Ca2IrH5 (calcium iridium hydride) (I4mm) / r2SCAN shifted to the HSE06 gap / n(E ⊥ c) at 589 nm 2.57 / refractive index n in the crystallographic c direction at λ = 589 nm 2.80